DFT results

Zr3Os4Al in R-3m, (12-38) facet by r²SCAN => surface energy 2.8 J/m2
ordered Ga0.5Al0.5N in R3m, (11-20) facet by r²SCAN => surface energy 2.2 J/m2